* monoclinic intermetallic NiCu₅ (space group C2/m, No. 12): PBEsol+SOC average DOS within approximately ±0.4 eV of the Fermi level 0.455 states/eV per atom
* HfNi2Si2 (space group Fmmm): HSE06 average DOS within approximately ±0.4 eV of the Fermi level 0.355 states/eV per atom
* trigonal WSn₃S₆Te₂ (space group P3m1, No. 156), lattice parameters set to WMo₃S₆Te₂ values: HSE06 (remark: doubtful) average DOS within approximately ±0.4 eV of the Fermi level 0.210 states/eV per atom
* tetragonal hafnium titanium phosphide (HfTiP) (space group P4/nmm, No. 129): HSE06 average DOS within approximately ±0.4 eV of the Fermi level 0.393 states/eV per atom, highest Γ-point phonon frequency of the simulation cell 424.4 cm-1
* CuS (space group P42/mmc): PBEsol average DOS within approximately ±0.4 eV of the Fermi level 0.388 states/eV per atom, highest Γ-point phonon frequency of the simulation cell 350.2 cm-1
* orthorhombic niobium tantalum titanium silicide (Nb₂TaTiSi₂) (space group Immm, No. 71): LDA average DOS within approximately ±0.4 eV of the Fermi level 0.591 states/eV per atom
* cubic intermetallic ZrVCr₄ (space group F4̄3m, No. 216): mBEEF average DOS within approximately ±0.4 eV of the Fermi level 0.815 states/eV per atom
* trigonal C₇Ge₄Si (space group P3m1, No. 156): r2SCAN average DOS within approximately ±0.4 eV of the Fermi level 0.102 states/eV per atom
* monoclinic strontium thallium phosphide (SrTl₂P₂) (space group C2/m, No. 12): LDA average DOS within approximately ±0.4 eV of the Fermi level 0.093 states/eV per atom
* monoclinic VMoSi₂Ge₂ (space group Cm, No. 8): HSE06 average DOS within approximately ±0.4 eV of the Fermi level 0.287 states/eV per atom, highest Γ-point phonon frequency of the simulation cell 364.0 cm-1, mixing energy relative to VMoSi₄ and VMoGe₄ in the C2/m structure 27.11 meV per atom
* Cd2SnPbGe2P2As2 (space group P1): AM05 average DOS within approximately ±0.4 eV of the Fermi level 0.143 states/eV per atom
* tetragonal ordered V₂Te₀.₇₅Se₀.₂₅ (space group I4mm, No. 107): HSEsol average DOS within approximately ±0.4 eV of the Fermi level 0.568 states/eV per atom
* SnPbS4 (space group I422): PBEsol average DOS within approximately ±0.4 eV of the Fermi level 0.059 states/eV per atom, mixing energy relative to PbS₂ and SnS₂ in the I4/mcm structure 2.725 meV per atom
* orthorhombic Ti₃TaNb₂Mo₃Al₃ (space group Cmm2, No. 35): GAM average DOS within approximately ±0.4 eV of the Fermi level 0.589 states/eV per atom, mixing energy relative to TiNbMoAl and TiTaMoAl in the P4mm structure 0.237 meV per atom
* trigonal TiSi₄TaC₆ (space group P3m1, No. 156): HSE06 (remark: doubtful: the average over energy may be far from the value at the Fermi level itself, and can even change the other way) average DOS within approximately ±0.4 eV of the Fermi level 0.143 states/eV per atom
* tetragonal ZrTiCl₅F (space group I4mm, No. 107): SOGGA (remark: not the ground state) average DOS within approximately ±0.4 eV of the Fermi level 0.467 states/eV per atom, spin polarization P close to the Fermi level 69.06 %, largest local spin magnetic moment μ_spin 1.332 Bohr magnetons
* monoclinic zirconium hafnium niobium selenide (Zr₂HfNbSe₈) (space group C2/m, No. 12), -1% (100) biaxial strain: optPBE-vdW average DOS within approximately ±0.4 eV of the Fermi level 0.360 states/eV per atom, ΔE vs. the undeformed cell 1.317 meV per atom, avg. in-plane stress (+ = tension) -0.795 GPa
* monoclinic intermetallic Pd₃AgAuSn (space group Pm, No. 6): PBEsol average DOS within approximately ±0.4 eV of the Fermi level 0.311 states/eV per atom, highest Γ-point phonon frequency of the simulation cell 199.1 cm-1, mixing energy relative to Pd₃Ag₂Sn and Pd₃Au₂Sn in the Cmmm structure -5.779 meV per atom
* orthorhombic intermetallic SrYAl₂Ga₂ (space group Imm2, No. 44): r2SCAN+D3(BJ) average DOS within approximately ±0.4 eV of the Fermi level 0.459 states/eV per atom, mixing energy relative to SrYAl₄ and SrYGa₄ in the F4̄3m structure -12.98 meV per atom
* YAg2In (space group I4/mmm): TM average DOS within approximately ±0.4 eV of the Fermi level 0.349 states/eV per atom
* tetragonal intermetallic Sc₂ZrCo₃ (space group P4/mmm, No. 123): HSEsol average DOS within approximately ±0.4 eV of the Fermi level 0.350 states/eV per atom, spin polarization P close to the Fermi level 24.20 %, largest local spin magnetic moment μ_spin 1.470 Bohr magnetons
* monoclinic BaNbP₂O₈ (space group C2/m, No. 12), [100] axis strained uniaxially by +1.5%: PBEsol (remark: doubtful: a missing or small moment may come from starting with too little spin, or none) average DOS within approximately ±0.4 eV of the Fermi level 0.521 states/eV per atom
* cubic intermetallic Ca₈CoPt (space group Fm3̄m, No. 225): r2SCAN+rVV10 average DOS within approximately ±0.4 eV of the Fermi level 0.687 states/eV per atom
* monoclinic intermetallic V₃Zn₆Al₂Ga (space group C2/m, No. 12), at 8 GPa: HSE06 average DOS within approximately ±0.4 eV of the Fermi level 0.221 states/eV per atom